Ba3SrLi3AgAs4 (Cm) / HSE06 (remark: doubtful: it includes the strain energy of another functional's geometry) / mixing energy relative to Ba4Li3AgAs4 and Sr4Li3AgAs4 in the Imm2 structure 4.790 meV per atom